DFT results

ordered ScZn0.5Cd0.5 [Fm-3m, No. 225] was studied in LDA, where its polycrystalline transverse sound velocity equals 2.629 km/s, its θ_D from the mean sound velocity equals 328.9 K and its energy of mixing ΔE_mix (reference states: ScZn and ScCd, both in space group Pm-3m) equals 27.07 meV per atom.
Within LDA, SnGe [F-43m] (-3% biaxial strain in the (001) plane) is found to have an average DOS within approximately ±0.2 eV of the Fermi level of 0.056 states/eV per atom.
ordered Sc0.5Ga0.5N [P3m1, No. 156] (+1.5% equibiaxial strain in (0001)) was studied in PBEsol, where its lattice strain perpendicular to the (0001) planes equals -2.018 %.
Within PBEsol, ZrTa2C3 [P-3m1, No. 164] is found to have a V/N of 11.5 Å³/atom.